We ran a collision-limit estimate on r2SCAN-D4//PBE0-D3(BJ) on the gas-phase reaction Ti(NH2)2(NMe2)2 → Ti(NH2)(NMe2)2 + NH2 (remark: not checked against measurements) and found that its log10 of the upper-bound first-order rate constant (s⁻¹) in the high-pressure limit at 200 °C is -22.0, its log10 of the upper-bound first-order rate constant (s⁻¹) in the high-pressure limit at 300 °C is -15.0 and its log10 of the upper-bound first-order rate constant (s⁻¹) in the high-pressure limit at 400 °C is -10.1.
When the gas-phase reaction BMe3(PMe3) → BMe3 + PMe3 is calculated with a collision-limit estimate on ωB97M-V//PBE0-D3(BJ) (remark: not checked against measurements; at the collision or kT/h limit), the log10 of the upper-bound first-order rate constant (s⁻¹) in the high-pressure limit at 300 °C is 13.1 and the log10 of the upper-bound first-order rate constant (s⁻¹) in the high-pressure limit at 400 °C is 13.1.
We ran a collision-limit estimate on ωB97M(2)//PBE0-D3(BJ) on the gas-phase reaction Zr(NMe2)3(dmae) → Zr(NMe2)3 + dmae (dmae: 2-dimethylaminoethoxo) (remark: not checked against measurements) and found that its log10 of the upper-bound first-order rate constant (s⁻¹) in the high-pressure limit at 200 °C is -36.5, its log10 of the upper-bound first-order rate constant (s⁻¹) in the high-pressure limit at 300 °C is -26.5 and its log10 of the upper-bound first-order rate constant (s⁻¹) in the high-pressure limit at 400 °C is -19.4.
When the gas-phase reaction AsH2(OiPr) → AsH2 + OiPr is calculated with a collision-limit estimate on PBE0-D3(BJ) (remark: not checked against measurements), the log10 of the upper-bound first-order rate constant (s⁻¹) in the high-pressure limit at 200 °C is -10.9, the log10 of the upper-bound first-order rate constant (s⁻¹) in the high-pressure limit at 300 °C is -5.8 and the log10 of the upper-bound first-order rate constant (s⁻¹) in the high-pressure limit at 400 °C is -2.2.
We ran a collision-limit estimate on ωB97M-V//PBE0-D3(BJ) on the gas-phase reaction Ir(MeCp)(chd) → Ir(chd) + MeCp (chd: 1,3-cyclohexadiene) (remark: not checked against measurements) and found that its log10 of the upper-bound first-order rate constant (s⁻¹) in the high-pressure limit at 200 °C is -37.1, its log10 of the upper-bound first-order rate constant (s⁻¹) in the high-pressure limit at 300 °C is -26.9 and its log10 of the upper-bound first-order rate constant (s⁻¹) in the high-pressure limit at 400 °C is -19.8.
We ran a collision-limit estimate on PBE0-D3(BJ) on the gas-phase reaction ZnCl(NH2) → ZnCl + NH2 (remark: not checked against measurements) and found that its log10 of the upper-bound first-order rate constant (s⁻¹) in the high-pressure limit at 200 °C is -18.9, its log10 of the upper-bound first-order rate constant (s⁻¹) in the high-pressure limit at 300 °C is -12.6 and its log10 of the upper-bound first-order rate constant (s⁻¹) in the high-pressure limit at 400 °C is -8.1.
We ran a collision-limit estimate on PBE0-D3(BJ) on the gas-phase reaction Ti(NHMe)(OMe)3 → Ti(OMe)3 + NHMe (remark: not checked against measurements) and found that its log10 of the upper-bound first-order rate constant (s⁻¹) in the high-pressure limit at 200 °C is -12.6, its log10 of the upper-bound first-order rate constant (s⁻¹) in the high-pressure limit at 300 °C is -6.8 and its log10 of the upper-bound first-order rate constant (s⁻¹) in the high-pressure limit at 400 °C is -2.8.
We ran a collision-limit estimate on r2SCAN-D4//PBE0-D3(BJ) on the gas-phase reaction ScEt3 → ScEt2 + Et (remark: not checked against measurements) and found that its log10 of the upper-bound first-order rate constant (s⁻¹) in the high-pressure limit at 200 °C is -10.0, its log10 of the upper-bound first-order rate constant (s⁻¹) in the high-pressure limit at 300 °C is -4.9 and its log10 of the upper-bound first-order rate constant (s⁻¹) in the high-pressure limit at 400 °C is -1.3.
When the gas-phase reaction Ge(NH2)(NMe2)3 → Ge(NH2)(NMe2)2 + NMe2 is calculated with a collision-limit estimate on PBE0-D3(BJ) (remark: not checked against measurements), the log10 of the upper-bound first-order rate constant (s⁻¹) in the high-pressure limit at 200 °C is -10.9, the log10 of the upper-bound first-order rate constant (s⁻¹) in the high-pressure limit at 300 °C is -5.4 and the log10 of the upper-bound first-order rate constant (s⁻¹) in the high-pressure limit at 400 °C is -1.5.
We ran a collision-limit estimate on CCSD(T)//PBE0-D3(BJ) on the gas-phase reaction NiCl2(CO) → NiCl2 + CO (remark: not checked against measurements; a ground state's spin is unsure; the program warned about an electronic state) and found that its log10 of the upper-bound first-order rate constant (s⁻¹) in the high-pressure limit at 200 °C is 8.7, its log10 of the upper-bound first-order rate constant (s⁻¹) in the high-pressure limit at 300 °C is 9.9 and its log10 of the upper-bound first-order rate constant (s⁻¹) in the high-pressure limit at 400 °C is 10.8.
We ran a collision-limit estimate on CCSD(T)//PBE0-D3(BJ) on the gas-phase reaction Si(OMe)3(OCH2CF3) → Si(OMe)3 + OCH2CF3 (remark: not checked against measurements) and found that its log10 of the upper-bound first-order rate constant (s⁻¹) in the high-pressure limit at 200 °C is -38.9, its log10 of the upper-bound first-order rate constant (s⁻¹) in the high-pressure limit at 300 °C is -28.6 and its log10 of the upper-bound first-order rate constant (s⁻¹) in the high-pressure limit at 400 °C is -21.3.
When the gas-phase reaction Sb(SH)3 → Sb(SH)2 + SH is calculated with a collision-limit estimate on ωB97M(2)//PBE0-D3(BJ) (remark: not checked against measurements), the log10 of the upper-bound first-order rate constant (s⁻¹) in the high-pressure limit at 200 °C is -10.2, the log10 of the upper-bound first-order rate constant (s⁻¹) in the high-pressure limit at 300 °C is -5.3 and the log10 of the upper-bound first-order rate constant (s⁻¹) in the high-pressure limit at 400 °C is -2.0.